Calculated properties

GaSb (F-43m), Fe on Ga's site at the Ga core of the 30° Shockley partial, Burgers vector 1/6⟨112⟩, line along ⟨110⟩, glide plane (111), core structure: glide set, with its core atoms paired along the line, one defect per 17.3 Å of line
functional: HSE06 on r2SCAN geometries
remark: the same calculation in r2SCAN missed its lab check in Si; includes the potential of a charged line, which depends on the cell; an electronic state is unsure
binding energy to the dislocation in charge state -1 (positive = attractive): 0.15 eV

a-SiC:H with 42 at.% H (modeled as Si$_{40}$C$_{44}$H$_{60}$), reaction Si-Si + H2S → Si-SH + H-Si of one molecule with one Si-Si bond, averaged over 3 representative bonds
functional: r2SCAN+rVV10
remark: barely checked against measurements; the glass is a bond-switching model; probably about 0.2 eV too low, to judge by coupled cluster on molecules; many such bonds gave no path
ΔE‡ (relative to the separated gas molecule and glass): 2.69 eV
ΔE‡ relative to the molecule's lowest minimum beside the bond: 1.79 eV

Nb(CH3)3Cl2 adsorbed on Si-terminated NbSi2(10-12) precovered with 9.8 H per nm², 1.53 nm² cell
functional: rev-vdW-DF2
remark: the layer rearranges into a higher form than its reference, and a lower one may exist
net Bader charge of the adsorbate: -1.16 e
ΔΦ (after minus before adsorption): 0.19 eV
highest harmonic vibrational frequency of the adsorbate: 3035 cm-1

the reaction MoO2(acac)2* → MoO2(acac)* + acac* on Mo(110) precovered with 9.1 O per nm², 1.75 nm² cell, acac: acetylacetonate
functional: harmonic transition-state theory on RPBE//rev-vdW-DF2
remark: the barrier may be too high, as the path starts above the reactants' lowest state; DFT didn't follow the whole path; may be too fast, as any rise to the separated fragments isn't counted
base-10 logarithm of the forward reaction rate constant in s⁻¹ at 200 °C: 6.3
base-10 logarithm of the forward reaction rate constant in s⁻¹ at 300 °C: 7.8
base-10 logarithm of the forward reaction rate constant in s⁻¹ at 400 °C: 8.8
decadic logarithm of the reactive sticking coefficient at 300 °C in the absence of blocking by the layer: -3.6

gas-phase dissociation SiCl2(OSiMe3) → SiCl(OSiMe3) + Cl
functional: CCSD(T)//ωB97X-D3(BJ)
remark: not checked against measurements
bond dissociation energy D_0: 2.73 eV

adsorbate-free AlN(10$\bar{1}$0), ordered monolayer of the thiol C10H5F17S (R-SH → RS* + H*, R = 1H,1H,2H,2H-perfluorodecyl, H* on a surface anion), areal density 2.59 nm⁻², 2-molecule supercell
functional: rev-vdW-DF2
remark: not checked against measurements; a packing with broken molecules is lower, so the layer may not last
reaction energy per molecule relative to the uncoated surface and gas-phase molecules (negative = favorable): -3.64 eV
SAM formation energy per area vs the unfunctionalized surface and gas-phase precursor (favorable when negative): -9.4 eV/nm²

thermal ALD of NiSi on Ni/Si-terminated NiSi(010) (axes b < a < c) from Ni(tmeda)Cl2, then Si2H6, doses: 10 Pa for 2 s then 100 Pa for 10 s, with 5 s purges, tmeda: tetramethylethylenediamine
functional: a mean-field microkinetic model on optB88-vdW//rev-vdW-DF2 (worse than guessing on published processes)
remark: this model missed its lab check; growth from the precursor alone may be false; the model has no sink for the precursor's carbon, so any that stays limits growth; no sign that the precursor is stable; some by-products' volatility is assumed; saturation is unsure, as dense layers rebuild the surface; a dose's limit may be the assumed depth at some temperatures; near this end, the deposit may be partly another silicide or the metal
upper temperature limit of the ALD window (scanned from 50 to 400 °C): 50 °C

amorphous mixed oxide of indium, gallium and zinc in the atomic proportions 2:3:1, O atom (bonded to 3 Ga at 1.87 to 1.91 Å), no defects, quench #5
functional: LAK on r2SCAN geometries
remark: such values missed their lab check; a learned potential made the glass
¹⁷O quadrupole coupling C_Q (eQV_zz/h): 5.51 MHz

CdF2(111), reaction Cd* + 2 F* + Zn(C2H5)2(g) → Cd vacancy + CdF(C2H5)(g) + ZnF(C2H5)(g) at a top Cd atom (originally bonded to 7 F), 1.50 nm² cell
functional: ωB97M-V//r2SCAN+rVV10
remark: r2SCAN+rVV10 missed its lab check on which materials etch
energy of the overall reaction per atom removed: 4.00 eV

NH$_2$/NH-terminated β-Si$_3$N$_4$(0001) (6.0 and 6.0 nm⁻², respectively), etch step (*N)2(*NH)SiF + HF(g) + H2O(g) → (*N)(*NH)SiF2 + *NH + H2O(g) (HF breaking the Si-N back bond (to *N), with H2O as the proton's relay), periodic surface cell, 1.50 nm² in area
functional: ωB97M-V//r2SCAN+rVV10 with a CCSD(T) cluster correction
remark: r2SCAN+rVV10 missed its lab check on barriers; a barrierless path may exist; a higher saddle may lie on the way; the saddle covers only a later part of the step; the saddle covers only part of the step
reverse activation barrier relative to the adsorbed products: 0.43 eV

aqueous [TeO(H2PO4)2(OH)3]⁻, octahedral, singlet, ligand bound by 2 phosphoryl O, protonated at phosphoryl O ×4; ligand, in any protonation state: phosphate
functional: B3LYP-D4/C-PCM with no outer waters
O–H bond length for the most positively charged H: 0.974 Å
ZPVE: 317.4 kJ/mol
coordination number of the Te center: 6

reaction Cu(hfac)(vtms)(g) + 5/2 H2(g) + 4 O2(g) → Cu(s) + vtms(g) + 5 CO2(g) + 6 HF(g), hfac: hexafluoroacetylacetonate, vtms: vinyltrimethylsilane, SiC5H12
functional: rev-vdW-DF2
remark: this method missed its lab check, putting depositions too far uphill
ΔE$_{rxn}$ (electronic): -19.27 eV
reaction free energy at 200 °C with each gas at 1 bar: -22.37 eV
reaction free energy at 300 °C with each gas at 1 bar: -23.07 eV
reaction free energy at 400 °C with each gas at 1 bar: -23.77 eV

MgZn3Se4 (P-43m), Zr on Mg's site, an ordered alloy
functional: DD-RSH-CAM
zero-phonon line for hole capture in charge state +1: 1.80 eV
Franck-Condon shift d$_{FC}$ for capture of a hole by a center of charge +1: 0.36 eV
average phonon energy for hole capture in charge state +1: 25 meV
Huang–Rhys factor (lower bound) for hole capture in the +1 charge state: 14.4
ΔE$_b$ (classical, nonradiative hole capture, q = +1): 1.40 eV
luminescence band maximum for radiative capture of a hole by the defect with charge +1: 1.43 eV

HfZrO4 (Pc), La on Zr's site next to Y on Zr's site, polar orthorhombic phase, Hf and Zr in alternate (001) planes, charge -1, spin 1/2, about C1 symmetry, nucleus: O with 1 O at 2.12 Å, 2 Hf at 2.18 to 2.26 Å, 1 Zr at 2.21 Å and 1 Y at 2.38 Å, 2.12 Å from the atom with the most spin
functional: DFT-HSE06
remark: this charge is never the stable one
isotropic ¹⁷O HFCC: -72.3 MHz
axial component of the ¹⁷O hyperfine tensor, (A∥ − A$_{iso}$)/2: -61.3 MHz
quadrupolar coupling constant χ of oxygen-17: -6.21 MHz
quadrupole asymmetry parameter: 0.31
spin density integrated over the atom's Voronoi cell: 0.375 electrons
s-projected spin magnetization within the atom's PAW sphere: 0.011 electrons

a-InGaZnO$_4$ cooled at a rate of 3 × 10¹² K/s, O atom (bonded to 1 In and 3 Zn; 3.18 Å from the defect) at interstitial H (charge +1; as a hydroxyl; nearest metals Zn at 2.3 Å, Zn at 2.4 Å, Zn at 2.5 Å, Ga at 2.6 Å and In at 2.9 Å)
functional: HSE06 on r2SCAN geometries
remark: such values missed their lab check; a learned potential made the glass; includes a lasting rearrangement of the glass
¹⁷O quadrupole coupling C_Q (eQV_zz/h): -3.14 MHz

sapphire (alumina), Mg atom occupying an Al lattice site neighboring a Mg atom occupying an Al lattice site, charge 0, spin 1, about Ci symmetry, nucleus: O with 4 Al at 1.85 to 2.00 Å, 2.62 Å from the atom with the most spin, mean of 2 alike
functional: DD-PBE0 on HSE06 geometries
isotropic ¹⁷O HFCC: -1.04 MHz
axial component of the ¹⁷O hyperfine tensor, (A∥ − A$_{iso}$)/2: -2.49 MHz
quadrupolar coupling constant χ of oxygen-17: 2.21 MHz
spin density integrated over the atom's Voronoi cell: 0.024 electrons